Simulation summary

| Crystal | Space group | Method | Energy of mixing from AgGaTe2 and AgGaSe2 in the P-4m2 structure [meV/atom] |
|---|---|---|---|
| AgGaTeSe | I2₁2₁2₁, #24 | LC-ωPBE | 8.233 |